{"formula": "bare (110) face of tungsten", "case": "MoCl5 adsorbed on a full inhibitor layer of ethanethiol (bound by EtSH → C2H5S* + ½ H2; 6.1 per nm²), less one molecule per cell,, 1.48 nm² of surface per supercell", "xc": "rev-vdW-DF2//r²SCAN+rVV10", "remark": "not checked against measurements; the inhibitors move aside, over an unknown barrier", "molecular adsorption energy (negative if bound) [eV]": -3.82}
{"formula": "AlAs4In3", "sg": "No. 215", "case": "Co on the In site (Co_In), atomically ordered alloy", "xc": "DFT-HSE06", "remark": "this charge state isn't settled", "distance from the Co atom to its nearest neighbour, As (charge -1) [Å]": 2.46, "displacement of the Co atom from the lattice site (charge -1) [Å]": 0.00}
{"formula": "alpha-quartz silicon(IV) oxide", "case": "As-H pair (As_Si–H_i), charge +1, spin 1/2, about C1 symmetry, nucleus: As with 4 O at 1.71 to 2.20 Å, part of the defect and with the most spin", "xc": "r²SCAN on HSE06 geometries", "remark": "this charge is never the stable one", "quadrupole coupling eQVzz/h of ⁷⁵As [MHz]": -78.2, "net spin on the atom (in its Voronoi cell) [electrons]": 0.388}
{"formula": "WSSe-on-MoSe2 heterobilayer in AbA CaC registry (S-W-Se with S at the interface)", "case": "registry given bottom first, anions in caps, strained to a shared lattice constant a", "xc": "DFT (LDA)", "remark": "not checked against measurements", "valence band maximum relative to the vacuum above [eV]": -4.675, "conduction band minimum relative to the vacuum above [eV]": -3.621}
{"formula": "gaseous WH3Cp", "xc": "PBE0-D3(BJ)//ωB97X-D3(BJ)", "remark": "a ground state's spin is unsure; strong spin-orbit coupling is left out", "energy of the singlet relative to the triplet [kJ/mol]": 0.3}
{"formula": "polar o-phase (Pca21) Hf0.5Zr0.5O2 (101) film with 6 layers of metal ions and vacuum on both sides", "case": "polar axis along c, alternating Hf and Zr planes, clean surfaces", "xc": "r²SCAN+rVV10", "remark": "not checked against measurements; the k-mesh can miss a band edge", "ionisation energy (polarization's positive face) [eV]": 5.97, "ionisation energy (polarization's negative face) [eV]": 6.88, "electron affinity (polarization's positive face) [eV]": 2.27, "electron affinity (polarization's negative face) [eV]": 3.18, "calculated band gap (counting any surface states) [eV]": 3.70}
{"formula": "a single Cu adatom on monolayer MoS2", "xc": "transition-state theory on PBEsol with r²SCAN+rVV10's prefactor", "remark": "the same calculation in r2SCAN+rVV10 missed its lab check on barriers", "rate per path of hopping in the easiest direction (25 °C) [s⁻¹]": 9.1e+06, "rate per path of hopping in the easiest direction (100 °C) [s⁻¹]": 1.3e+08, "rate per path of hopping in the easiest direction (250 °C) [s⁻¹]": 2.5e+09, "rate per path of hopping in the easiest direction (400 °C) [s⁻¹]": 1.3e+10}
{"formula": "gas-phase dissociative ionization e⁻ + RhCp(CNMe) → Rh(CNMe) + Cp⁺ + 2 e⁻", "case": "CNMe: methyl isocyanide", "xc": "r²SCAN-D4//ωB97X-D3(BJ)", "remark": "not checked against measurements; a ground state's spin is unsure", "thermochemical threshold energy at 0 K [eV]": 11.25}